Relaxed structures from a DFT study of Ta on Se's site in free-standing monolayer 2H-WSe2

They can include metastable forms and reference structures, such as a clean host or a free molecule. Learned potentials proposed many of the starting structures, and made any amorphous part.

A slab (Se71TaW36, net moment 1 μB), relaxed in HSE06:
108
Lattice="19.7233 0 0 -9.8616 17.0809 0 0 0 19" pbc="T T F"
Se 0 1.895 7.691
Se 3.331 1.89 7.838
Se 16.395 1.891 7.84
Se -8.15 16.106 7.805
Se 8.151 16.106 7.804
Se 6.591 1.905 7.911
Se 9.862 1.904 7.928
Se 13.133 1.905 7.91
Se -1.637 4.766 7.856
Se 1.639 4.771 7.853
Se 4.937 4.756 7.91
Se 8.221 4.754 7.936
Se 11.504 4.754 7.936
Se 14.789 4.757 7.911
Se -3.29 7.586 7.934
Se 0 7.621 7.898
Se 3.291 7.588 7.932
Se 6.577 7.6 7.943
Se 9.863 7.6 7.947
Se 13.148 7.599 7.944
Se -4.932 10.435 7.944
Se -1.647 10.439 7.935
Se 1.646 10.44 7.934
Se 4.934 10.436 7.942
Se 8.22 10.443 7.943
Se 11.505 10.443 7.944
Se -6.577 13.279 7.925
Se -3.281 13.274 7.927
Se 0 13.28 7.93
Se 3.281 13.275 7.926
Se 6.577 13.279 7.923
Se 9.863 13.289 7.913
Se -4.89 16.112 7.887
Se -1.632 16.128 7.921
Se 1.632 16.128 7.92
Se 4.892 16.113 7.886
W 0.001 0.022 9.368
W 1.585 2.79 9.445
W 3.309 0.009 9.502
W 16.416 0.011 9.502
W -1.582 2.786 9.451
W 14.798 2.85 9.549
W 4.925 2.85 9.549
W 0.001 5.708 9.53
W 6.579 0.002 9.569
W 9.862 0.003 9.587
W 13.144 0.002 9.568
W 8.218 2.849 9.589
W 11.506 2.849 9.589
W -3.271 5.664 9.567
W 3.273 5.666 9.565
W 6.57 5.694 9.593
W 9.862 5.699 9.603
W 13.155 5.694 9.594
W -4.925 8.536 9.605
W -1.638 8.534 9.587
W 1.639 8.535 9.586
W 4.927 8.537 9.603
W 8.219 8.547 9.608
W 11.506 8.547 9.609
W -6.576 11.396 9.602
W -3.287 11.387 9.599
W 0 11.385 9.595
W 3.288 11.387 9.597
W 6.577 11.396 9.6
W 9.862 11.405 9.598
W -4.928 14.238 9.575
W -1.643 14.234 9.589
W 1.643 14.234 9.588
W 4.929 14.238 9.573
W -8.229 14.274 9.554
W 8.229 14.273 9.552
Se 3.212 1.887 11.168
Se 6.552 1.9 11.231
Se 13.172 1.899 11.231
Se 16.509 1.887 11.168
Se -1.571 4.645 11.185
Se 1.575 4.647 11.182
Se 4.91 4.728 11.234
Se 14.814 4.726 11.235
Se -3.269 7.556 11.245
Se 0.001 7.568 11.237
Se 3.271 7.557 11.243
Se -6.593 13.325 11.235
Se 3.293 13.293 11.249
Se 6.593 13.325 11.234
Se 9.861 13.333 11.23
Se -4.944 16.149 11.211
Se -1.648 16.138 11.244
Se 1.649 16.138 11.243
Se 4.945 16.149 11.209
Se -8.25 16.263 11.172
Se 8.251 16.261 11.169
Ta 0.014 1.721 11.309
Se 9.862 1.899 11.251
Se 8.212 4.743 11.257
Se 11.512 4.742 11.257
Se 6.569 7.588 11.263
Se 9.862 7.595 11.269
Se 13.155 7.587 11.264
Se -4.93 10.44 11.263
Se -1.642 10.43 11.256
Se 1.644 10.43 11.254
Se 4.931 10.441 11.261
Se 8.22 10.455 11.264
Se 11.503 10.455 11.264
Se -3.293 13.293 11.25
Se 0.001 13.287 11.252

A slab (Se71TaW36, charge -1), relaxed in HSE06:
108
Lattice="19.7233 0 0 -9.8616 17.0809 0 0 0 19" pbc="T T F"
Se 1.659 4.937 7.718
Se 8.057 16.021 7.716
Se 3.347 1.876 7.886
Se 6.584 1.912 7.945
Se 13.176 1.898 7.939
Se 16.494 1.873 7.919
Se -1.595 4.707 7.918
Se 8.249 4.738 7.93
Se 4.956 4.761 7.897
Se -3.275 7.567 7.94
Se -0.016 7.647 7.892
Se 6.595 7.595 7.899
Se 9.893 7.574 7.93
Se 3.301 7.664 7.868
Se 4.914 10.447 7.884
Se 8.225 10.42 7.899
Se 11.526 10.416 7.93
Se -1.666 10.458 7.929
Se 1.617 10.474 7.895
Se 6.517 13.236 7.868
Se -6.584 13.272 7.946
Se -0.036 13.305 7.93
Se 3.242 13.289 7.895
Se 9.86 13.257 7.897
Se -8.172 16.097 7.89
Se -4.928 16.131 7.942
Se 1.615 16.141 7.929
Se 4.873 16.116 7.892
Se 0.112 1.833 7.96
Se 9.877 1.902 7.951
Se 11.543 4.732 7.95
Se 14.842 4.716 7.959
Se 13.179 7.565 7.95
Se -4.928 10.423 7.951
Se -3.312 13.294 7.954
Se -1.663 16.148 7.954
W 1.786 3.121 9.423
W 9.685 16.823 9.425
W 0.061 5.736 9.525
W 3.287 5.773 9.515
W 1.648 8.58 9.546
W 4.939 8.565 9.548
W 6.557 11.367 9.548
W 4.897 14.21 9.546
W 8.148 14.194 9.515
W 6.567 17.003 9.525
W 6.554 0.013 9.615
W 9.854 0.005 9.608
W -1.537 2.786 9.579
W 11.534 2.838 9.611
W 14.848 2.803 9.597
W 4.924 2.874 9.575
W 8.231 2.855 9.605
W -3.222 5.667 9.597
W 6.593 5.706 9.566
W 9.886 5.685 9.599
W 13.188 5.671 9.614
W -4.909 8.521 9.611
W 8.23 8.534 9.569
W 11.525 8.525 9.599
W -1.645 8.558 9.584
W -3.296 11.391 9.608
W -0.016 11.404 9.583
W 3.271 11.396 9.557
W 9.859 11.366 9.566
W 13.148 11.374 9.605
W -4.953 14.246 9.615
W -1.664 14.246 9.609
W 1.621 14.238 9.583
W 11.477 14.228 9.575
W -6.556 17.075 9.597
W 3.271 17.073 9.584
Ta 0.553 1.577 10.988
Se 16.556 1.815 11.225
Se 3.225 1.938 11.229
Se -1.513 4.682 11.226
Se 1.677 4.849 11.216
Se 4.917 4.801 11.204
Se 0.021 7.611 11.211
Se 3.295 7.634 11.205
Se 6.574 7.604 11.22
Se 9.867 7.589 11.248
Se 4.92 10.444 11.217
Se 8.207 10.432 11.221
Se 1.64 10.452 11.228
Se 3.273 13.28 11.228
Se 6.54 13.256 11.205
Se 9.805 13.27 11.204
Se 8.141 16.05 11.219
Se 4.923 16.103 11.211
Se -8.284 16.171 11.226
Se 6.557 1.93 11.258
Se 9.874 1.903 11.269
Se 13.192 1.877 11.261
Se 11.532 4.736 11.268
Se 14.86 4.706 11.257
Se 8.221 4.759 11.251
Se -3.248 7.564 11.261
Se 13.17 7.573 11.268
Se -4.93 10.426 11.269
Se -1.642 10.445 11.256
Se 11.494 10.43 11.251
Se -6.613 13.286 11.258
Se -3.306 13.29 11.27
Se -0.011 13.291 11.255
Se -4.943 16.14 11.284
Se -1.657 16.145 11.271
Se 1.639 16.126 11.256

A slab (Se71TaW36, charge -1, net moment 2 μB), relaxed in HSE06:
108
Lattice="19.7233 0 0 -9.8616 17.0809 0 0 0 19" pbc="T T F"
Se 0 1.903 7.702
Se 3.328 1.875 7.858
Se 6.582 1.906 7.943
Se 13.141 1.906 7.943
Se 16.396 1.874 7.857
Se -1.639 4.798 7.858
Se 1.64 4.798 7.858
Se 4.936 4.751 7.93
Se 14.788 4.752 7.93
Se -3.294 7.6 7.943
Se 3.295 7.6 7.943
Se 0 7.658 7.887
Se -1.647 10.454 7.945
Se 1.647 10.454 7.945
Se -6.574 13.281 7.942
Se -3.279 13.28 7.944
Se 0 13.289 7.946
Se 3.279 13.281 7.944
Se 6.574 13.281 7.942
Se 9.862 13.284 7.928
Se -8.174 16.115 7.857
Se -4.877 16.105 7.886
Se -1.632 16.134 7.945
Se 1.632 16.134 7.945
Se 4.877 16.105 7.886
Se 8.174 16.116 7.857
Se 9.862 1.906 7.957
Se 8.22 4.75 7.965
Se 11.503 4.75 7.965
Se 6.576 7.597 7.965
Se 9.862 7.596 7.971
Se 13.147 7.597 7.965
Se -4.934 10.44 7.957
Se 4.934 10.441 7.957
Se 8.218 10.44 7.964
Se 11.506 10.44 7.964
W 0.001 0.08 9.447
W -1.579 2.813 9.447
W 1.578 2.814 9.447
W 0 5.765 9.532
W -6.516 17.051 9.532
W 6.515 17.051 9.532
W 9.862 0.005 9.613
W 4.91 2.849 9.573
W 8.214 2.847 9.619
W 11.509 2.847 9.619
W 14.814 2.849 9.573
W -3.275 5.68 9.573
W 3.276 5.681 9.573
W 6.565 5.692 9.616
W 9.862 5.698 9.63
W 13.159 5.692 9.616
W -4.925 8.544 9.619
W -1.635 8.549 9.593
W 1.636 8.549 9.593
W 4.926 8.544 9.618
W 8.218 8.545 9.63
W 11.506 8.545 9.63
W -6.572 11.397 9.618
W -3.288 11.391 9.613
W 0 11.395 9.608
W 3.288 11.391 9.612
W 6.572 11.397 9.618
W 9.862 11.402 9.615
W -4.923 14.243 9.592
W -1.641 14.237 9.608
W 1.641 14.237 9.608
W 4.924 14.243 9.592
W -8.227 14.257 9.572
W 8.227 14.257 9.572
W -3.288 17.076 9.593
W 3.288 17.076 9.593
Se 3.178 1.87 11.183
Se 16.546 1.87 11.183
Se -1.561 4.67 11.183
Se 1.562 4.67 11.183
Se -8.245 16.246 11.182
Se 8.245 16.246 11.182
Ta -0.001 1.902 11.298
Se 6.539 1.897 11.253
Se 9.862 1.899 11.279
Se 13.185 1.897 11.253
Se 4.897 4.729 11.253
Se 8.207 4.742 11.282
Se 11.516 4.742 11.282
Se 14.826 4.729 11.253
Se -3.265 7.567 11.253
Se 0 7.598 11.254
Se 3.266 7.567 11.253
Se 6.564 7.59 11.281
Se 9.862 7.596 11.291
Se 13.16 7.59 11.281
Se -4.928 10.444 11.279
Se -1.642 10.437 11.266
Se 1.642 10.438 11.266
Se 4.928 10.444 11.279
Se 8.218 10.455 11.281
Se 11.506 10.456 11.281
Se -6.588 13.323 11.253
Se -3.291 13.293 11.266
Se 0 13.29 11.271
Se 3.292 13.293 11.266
Se 6.589 13.323 11.253
Se 9.862 13.328 11.252
Se -4.929 16.135 11.253
Se -1.649 16.138 11.266
Se 1.649 16.138 11.266
Se 4.929 16.134 11.254

A slab (Se71TaW36, charge -2, net moment 1 μB), relaxed in HSE06:
108
Lattice="19.7233 0 0 -9.8616 17.0809 0 0 0 19" pbc="T T F"
Se 1.658 4.953 7.702
Se 8.044 16.016 7.701
Se 3.339 1.876 7.888
Se 6.584 1.908 7.94
Se 9.876 1.9 7.946
Se 13.172 1.897 7.932
Se 16.49 1.871 7.912
Se -1.594 4.712 7.912
Se 8.245 4.737 7.926
Se 11.541 4.732 7.945
Se 4.948 4.758 7.898
Se -3.275 7.572 7.933
Se -0.016 7.649 7.893
Se 6.591 7.595 7.895
Se 9.89 7.576 7.926
Se 13.177 7.568 7.945
Se 3.3 7.672 7.861
Se -4.926 10.425 7.946
Se 4.913 10.449 7.881
Se 8.224 10.423 7.895
Se 11.526 10.419 7.926
Se -1.663 10.459 7.924
Se 1.617 10.476 7.892
Se 6.511 13.234 7.861
Se -6.579 13.273 7.94
Se -0.032 13.304 7.926
Se 3.241 13.289 7.892
Se 9.859 13.264 7.898
Se -8.173 16.1 7.888
Se -4.905 16.117 7.911
Se -1.658 16.145 7.95
Se 1.616 16.139 7.924
Se 4.873 16.117 7.893
Se 0.119 1.829 8.006
Se 14.842 4.716 7.955
Se -3.306 13.291 7.95
W 1.796 3.163 9.425
W 9.662 16.791 9.425
W 0.067 5.735 9.521
W 3.277 5.787 9.509
W 1.65 8.585 9.543
W 4.937 8.567 9.544
W 6.554 11.369 9.544
W 4.895 14.207 9.543
W 8.132 14.198 9.509
W 6.572 17.001 9.521
W 6.555 0.003 9.608
W 9.858 0.003 9.603
W -1.556 2.797 9.576
W 11.532 2.838 9.604
W 14.842 2.8 9.589
W 4.924 2.862 9.569
W 8.23 2.852 9.599
W -3.222 5.675 9.589
W 6.591 5.706 9.561
W 9.883 5.685 9.592
W 13.185 5.673 9.606
W -4.91 8.523 9.604
W 8.227 8.536 9.564
W 11.524 8.527 9.592
W -1.648 8.562 9.58
W -3.291 11.389 9.603
W -0.014 11.404 9.579
W 3.269 11.398 9.554
W 9.859 11.367 9.561
W 13.151 11.375 9.599
W -1.658 14.243 9.604
W 1.622 14.237 9.58
W 11.489 14.234 9.569
W -4.943 14.25 9.608
W -6.503 17.041 9.583
W 3.266 17.074 9.58
Ta 0.55 1.58 10.951
Se 16.55 1.819 11.222
Se 3.222 1.93 11.212
Se -1.518 4.685 11.223
Se 14.86 4.706 11.246
Se 4.911 4.796 11.193
Se 8.218 4.758 11.244
Se 1.678 4.859 11.228
Se 0.019 7.612 11.204
Se 3.295 7.639 11.204
Se 6.572 7.603 11.215
Se 9.865 7.59 11.241
Se 4.92 10.445 11.213
Se 8.207 10.435 11.215
Se 11.494 10.433 11.244
Se 1.64 10.453 11.225
Se 3.273 13.28 11.226
Se 6.537 13.254 11.204
Se 9.807 13.278 11.193
Se 8.136 16.046 11.229
Se 4.922 16.105 11.204
Se -8.278 16.174 11.211
Se 6.556 1.925 11.251
Se 9.873 1.901 11.262
Se 13.188 1.879 11.255
Se 11.53 4.736 11.261
Se -3.251 7.567 11.255
Se 13.169 7.574 11.261
Se -4.928 10.427 11.262
Se -1.64 10.446 11.253
Se -6.607 13.288 11.251
Se -3.302 13.288 11.263
Se -0.009 13.29 11.251
Se -4.923 16.128 11.299
Se -1.654 16.144 11.263
Se 1.639 16.125 11.253

A slab (Se71TaW36, charge +1), relaxed in rev-vdW-DF2:
108
Lattice="19.8263 0 0 -9.9132 17.1701 0 0 0 19" pbc="T T F"
Se 0 1.908 7.683
Se 3.348 1.878 7.84
Se 16.48 1.879 7.843
Se -1.648 4.82 7.842
Se 1.648 4.822 7.84
Se -8.214 16.193 7.84
Se 8.214 16.194 7.841
Se 6.618 1.912 7.932
Se 9.914 1.912 7.949
Se 13.21 1.912 7.933
Se 4.961 4.772 7.922
Se 8.264 4.771 7.948
Se 11.564 4.771 7.949
Se 14.866 4.771 7.923
Se -3.312 7.636 7.933
Se 3.313 7.637 7.932
Se 6.612 7.632 7.948
Se 13.215 7.632 7.949
Se 0 7.671 7.91
Se -4.96 10.49 7.95
Se -1.656 10.501 7.941
Se 1.656 10.501 7.94
Se 4.96 10.491 7.949
Se 8.262 10.49 7.948
Se 11.565 10.49 7.948
Se -6.608 13.345 7.933
Se -3.299 13.347 7.941
Se 3.299 13.347 7.94
Se 6.608 13.345 7.932
Se 0 13.355 7.946
Se 9.913 13.35 7.922
Se -4.922 16.196 7.91
Se -1.643 16.215 7.941
Se 1.643 16.215 7.941
Se 4.922 16.196 7.91
Se 9.914 7.631 7.953
W 0.001 0.06 9.449
W 1.601 2.832 9.448
W -1.598 2.83 9.453
W 0 5.727 9.543
W -6.605 17.168 9.542
W 6.605 17.168 9.543
W 6.609 0.002 9.611
W 9.913 0.002 9.628
W 13.218 0.002 9.611
W 4.93 2.855 9.586
W 8.256 2.863 9.628
W 11.571 2.863 9.629
W 14.897 2.855 9.587
W -3.285 5.703 9.587
W 3.286 5.703 9.586
W 6.603 5.72 9.623
W 9.913 5.723 9.634
W 13.224 5.72 9.624
W -4.955 8.58 9.629
W -1.654 8.584 9.611
W 1.654 8.584 9.61
W 4.955 8.58 9.628
W 8.261 8.585 9.634
W 11.566 8.585 9.634
W -3.306 11.445 9.629
W 0 11.445 9.626
W 3.307 11.445 9.628
W -6.613 11.45 9.629
W 6.613 11.451 9.628
W 9.913 11.454 9.623
W -8.269 14.335 9.586
W -4.958 14.307 9.611
W -1.654 14.309 9.626
W 1.654 14.309 9.626
W 4.959 14.308 9.61
W 8.269 14.335 9.586
Se 3.21 1.891 11.232
Se 16.617 1.89 11.232
Se -1.589 4.696 11.233
Se 1.591 4.696 11.231
Se -8.293 16.307 11.232
Se 8.294 16.307 11.231
Ta 0.006 1.905 11.269
Se 6.576 1.911 11.289
Se 9.913 1.91 11.31
Se 13.251 1.91 11.29
Se 4.93 4.754 11.279
Se 8.253 4.768 11.311
Se 11.574 4.768 11.312
Se 14.897 4.753 11.281
Se -3.29 7.601 11.29
Se 0.001 7.607 11.27
Se 3.291 7.601 11.289
Se 6.603 7.625 11.311
Se 9.913 7.631 11.317
Se 13.223 7.625 11.312
Se -4.959 10.492 11.31
Se -1.652 10.484 11.305
Se 1.653 10.484 11.304
Se 4.959 10.492 11.309
Se 8.264 10.501 11.311
Se 11.562 10.501 11.311
Se -6.628 13.382 11.29
Se -3.312 13.359 11.305
Se 0 13.354 11.307
Se 3.312 13.358 11.304
Se 6.628 13.382 11.289
Se 9.913 13.386 11.28
Se -4.977 16.228 11.27
Se -1.659 16.221 11.305
Se 1.66 16.221 11.305
Se 4.977 16.228 11.27

A slab (Se71TaW36, net moment 1 μB), relaxed in rev-vdW-DF2:
108
Lattice="19.8263 0 0 -9.9132 17.1701 0 0 0 19" pbc="T T F"
Se 0 1.901 7.69
Se 3.341 1.893 7.845
Se 16.485 1.893 7.845
Se -1.644 4.814 7.844
Se 1.643 4.813 7.844
Se -8.211 16.194 7.825
Se 8.211 16.194 7.825
Se 6.619 1.917 7.924
Se 9.913 1.918 7.94
Se 13.207 1.917 7.924
Se 4.959 4.777 7.915
Se 8.263 4.777 7.943
Se 11.564 4.777 7.943
Se 14.868 4.777 7.915
Se -3.308 7.637 7.927
Se 3.308 7.637 7.926
Se 6.609 7.637 7.944
Se 9.913 7.636 7.95
Se 13.217 7.637 7.944
Se 0 7.689 7.876
Se -4.958 10.495 7.942
Se -1.655 10.507 7.93
Se 1.655 10.507 7.93
Se 4.958 10.495 7.942
Se 8.26 10.494 7.943
Se 11.566 10.494 7.943
Se -6.607 13.349 7.924
Se 6.607 13.349 7.924
Se -3.299 13.354 7.929
Se 0 13.361 7.934
Se 3.299 13.354 7.929
Se 9.913 13.354 7.914
Se -4.924 16.203 7.898
Se -1.643 16.221 7.931
Se 1.643 16.221 7.931
Se 4.924 16.203 7.899
W 0 0.039 9.43
W 3.313 0.004 9.537
W 16.514 0.005 9.537
W -1.582 2.821 9.464
W 1.582 2.821 9.464
W 0 5.779 9.539
W 6.609 0.006 9.601
W 9.913 0.009 9.618
W 13.218 0.006 9.601
W 4.936 2.861 9.577
W 8.258 2.866 9.621
W 11.569 2.866 9.621
W 14.89 2.861 9.577
W -3.283 5.706 9.579
W 3.283 5.706 9.578
W 6.601 5.724 9.617
W 9.913 5.728 9.629
W 13.226 5.724 9.617
W -4.95 8.585 9.621
W -1.644 8.59 9.598
W 1.644 8.59 9.598
W 4.95 8.585 9.621
W 8.26 8.59 9.629
W 11.566 8.59 9.629
W -6.611 11.456 9.62
W -3.305 11.454 9.618
W 0 11.453 9.614
W 3.305 11.454 9.618
W 6.611 11.456 9.621
W 9.913 11.46 9.616
W -8.268 14.338 9.576
W -4.956 14.314 9.6
W -1.653 14.314 9.615
W 1.654 14.314 9.615
W 4.956 14.314 9.601
W 8.268 14.338 9.576
Se 3.204 1.897 11.219
Se 16.622 1.898 11.219
Se -1.571 4.695 11.215
Se 1.571 4.696 11.215
Se -8.295 16.313 11.224
Se 8.295 16.313 11.225
Ta 0 1.841 11.303
Se 6.577 1.914 11.281
Se 9.913 1.914 11.302
Se 13.249 1.914 11.281
Se 4.924 4.757 11.274
Se 8.251 4.771 11.304
Se 11.575 4.771 11.304
Se 14.903 4.757 11.274
Se -3.283 7.605 11.279
Se 0 7.631 11.277
Se 3.283 7.605 11.279
Se 6.599 7.63 11.303
Se 9.913 7.637 11.31
Se 13.227 7.63 11.303
Se -4.955 10.498 11.3
Se -1.651 10.491 11.292
Se 1.651 10.491 11.292
Se 4.955 10.498 11.3
Se 8.262 10.507 11.303
Se 11.564 10.507 11.303
Se -6.626 13.388 11.279
Se -3.311 13.365 11.294
Se 0 13.361 11.296
Se 3.311 13.365 11.294
Se 6.626 13.389 11.279
Se 9.913 13.392 11.27
Se -4.976 16.233 11.261
Se -1.659 16.226 11.293
Se 1.659 16.226 11.293
Se 4.976 16.233 11.261

A slab (Se71TaW36, charge -1), relaxed in rev-vdW-DF2:
108
Lattice="19.8263 0 0 -9.9132 17.1701 0 0 0 19" pbc="T T F"
Se 1.66 4.971 7.69
Se 8.136 16.137 7.726
Se -8.202 16.137 7.839
Se 0.095 1.846 7.884
Se 3.303 1.876 7.899
Se 6.594 1.92 7.935
Se 9.918 1.914 7.944
Se 13.241 1.912 7.933
Se 16.574 1.896 7.903
Se -1.597 4.733 7.916
Se 14.917 4.745 7.948
Se 4.963 4.776 7.887
Se 8.277 4.759 7.927
Se 11.596 4.756 7.944
Se -3.288 7.608 7.929
Se 6.62 7.63 7.897
Se 9.937 7.61 7.926
Se 13.245 7.603 7.944
Se -0.014 7.698 7.88
Se 3.316 7.697 7.872
Se -4.947 10.472 7.942
Se -1.668 10.516 7.921
Se 1.634 10.534 7.89
Se 4.946 10.507 7.881
Se 8.266 10.473 7.896
Se 11.586 10.464 7.921
Se -6.604 13.322 7.932
Se 6.571 13.321 7.865
Se 9.918 13.321 7.888
Se -3.322 13.361 7.943
Se -0.028 13.379 7.923
Se 3.271 13.367 7.893
Se -4.953 16.209 7.924
Se -1.673 16.234 7.948
Se 1.63 16.231 7.923
Se 4.915 16.211 7.885
W 1.712 3.156 9.437
W 9.834 16.935 9.419
W 0.077 5.779 9.532
W 3.285 5.781 9.532
W 8.214 14.292 9.526
W 6.612 17.124 9.536
W 6.577 0.014 9.624
W 9.906 0.008 9.621
W -1.528 2.777 9.583
W 14.926 2.825 9.606
W 4.922 2.88 9.583
W 8.256 2.863 9.618
W 11.586 2.853 9.624
W -3.239 5.697 9.605
W 6.609 5.729 9.581
W 9.929 5.71 9.613
W 13.253 5.698 9.626
W -4.932 8.562 9.622
W -1.651 8.607 9.595
W 1.653 8.63 9.561
W 4.963 8.612 9.567
W 8.268 8.575 9.585
W 11.582 8.566 9.612
W 6.597 11.437 9.565
W 9.916 11.421 9.578
W 13.22 11.422 9.616
W -3.307 11.45 9.619
W -0.009 11.467 9.596
W 3.296 11.461 9.573
W -4.973 14.315 9.622
W -1.67 14.32 9.62
W 1.637 14.32 9.597
W 4.94 14.296 9.561
W 11.555 14.295 9.582
W -6.627 17.105 9.595
W 3.297 17.166 9.598
Ta 0.531 1.625 11.077
Se 3.184 1.919 11.233
Se -1.516 4.704 11.241
Se 4.925 4.809 11.241
Se 0.019 7.658 11.245
Se 3.307 7.667 11.236
Se 6.596 13.345 11.237
Se 9.869 13.34 11.232
Se 4.966 16.2 11.244
Se 8.229 16.177 11.228
Se 16.646 1.841 11.259
Se 6.564 1.937 11.289
Se 9.914 1.913 11.301
Se 13.26 1.892 11.291
Se 14.939 4.734 11.288
Se 8.25 4.778 11.283
Se 11.587 4.759 11.301
Se 1.664 4.873 11.268
Se -3.262 7.602 11.29
Se 6.601 7.638 11.257
Se 9.914 7.624 11.282
Se 13.238 7.611 11.299
Se -4.949 10.475 11.298
Se -1.646 10.502 11.288
Se 1.655 10.512 11.263
Se 4.951 10.505 11.254
Se 8.251 10.488 11.254
Se 11.556 10.48 11.285
Se -6.635 13.342 11.288
Se -3.32 13.358 11.301
Se -0.006 13.365 11.286
Se 3.302 13.359 11.26
Se -8.325 16.221 11.274
Se -4.978 16.218 11.31
Se -1.67 16.232 11.298
Se 1.652 16.217 11.289

A slab (Se71TaW36, charge -2, net moment 1 μB), relaxed in rev-vdW-DF2:
108
Lattice="19.8263 0 0 -9.9132 17.1701 0 0 0 19" pbc="T T F"
Se 1.661 4.957 7.679
Se 8.101 16.113 7.677
Se 3.315 7.697 7.845
Se 6.557 13.312 7.845
Se 0.113 1.843 7.932
Se 3.354 1.88 7.855
Se 6.616 1.919 7.918
Se 9.928 1.909 7.926
Se 13.242 1.906 7.913
Se 16.579 1.883 7.893
Se -1.603 4.733 7.892
Se 14.92 4.741 7.934
Se 4.973 4.778 7.874
Se 8.286 4.761 7.907
Se 11.6 4.757 7.927
Se -3.292 7.611 7.913
Se 6.622 7.634 7.878
Se 9.939 7.617 7.908
Se 13.246 7.608 7.927
Se -0.015 7.682 7.873
Se -4.951 10.481 7.927
Se -1.67 10.512 7.905
Se 1.628 10.526 7.875
Se 4.94 10.502 7.863
Se 8.266 10.48 7.878
Se 11.585 10.476 7.908
Se -6.616 13.345 7.919
Se 9.914 13.338 7.875
Se -3.328 13.364 7.933
Se -0.032 13.373 7.907
Se 3.263 13.358 7.874
Se -8.214 16.191 7.858
Se -4.937 16.205 7.886
Se -1.672 16.231 7.933
Se 1.626 16.222 7.905
Se 4.904 16.203 7.872
W 1.798 3.145 9.417
W 9.734 16.904 9.418
W 0.068 5.754 9.519
W 3.284 5.794 9.51
W 1.658 8.621 9.544
W 4.959 8.609 9.547
W 6.589 11.432 9.547
W 4.927 14.285 9.544
W 8.189 14.291 9.51
W 6.616 17.093 9.519
W 6.576 0.005 9.608
W 9.911 0.002 9.603
W -1.543 2.8 9.572
W 14.922 2.814 9.588
W 4.941 2.87 9.566
W 8.272 2.865 9.599
W 11.592 2.851 9.605
W -3.238 5.702 9.588
W 6.622 5.733 9.561
W 9.933 5.715 9.593
W 13.257 5.701 9.607
W -4.934 8.568 9.605
W -1.655 8.604 9.581
W 8.269 8.581 9.566
W 11.583 8.572 9.594
W -3.308 11.448 9.604
W 9.911 11.432 9.562
W 13.22 11.437 9.6
W -0.013 11.463 9.58
W 3.29 11.454 9.555
W -4.978 14.335 9.609
W -1.668 14.318 9.604
W 1.631 14.311 9.58
W 11.55 14.32 9.567
W -6.546 17.137 9.581
W 3.286 17.163 9.58
Ta 0.536 1.599 11.002
Se 16.644 1.83 11.237
Se 3.236 1.934 11.238
Se -1.525 4.702 11.239
Se 4.934 4.812 11.214
Se 1.677 4.856 11.247
Se 0.019 7.643 11.224
Se 6.604 7.641 11.236
Se 3.309 7.664 11.223
Se 1.65 10.503 11.245
Se 4.946 10.498 11.236
Se 8.25 10.493 11.236
Se 3.294 13.35 11.245
Se 6.582 13.333 11.223
Se 9.865 13.354 11.215
Se 4.955 16.193 11.223
Se 8.195 16.151 11.249
Se -8.32 16.269 11.236
Se 6.586 1.936 11.271
Se 9.924 1.91 11.282
Se 13.26 1.888 11.274
Se 14.94 4.729 11.266
Se 8.258 4.781 11.263
Se 11.59 4.76 11.28
Se -3.267 7.604 11.275
Se 9.916 7.63 11.262
Se 13.238 7.614 11.28
Se -4.953 10.483 11.282
Se -1.647 10.498 11.274
Se 11.554 10.491 11.264
Se -6.646 13.363 11.271
Se -3.325 13.362 11.281
Se -0.009 13.36 11.271
Se -4.957 16.217 11.323
Se -1.668 16.23 11.281
Se 1.65 16.209 11.273
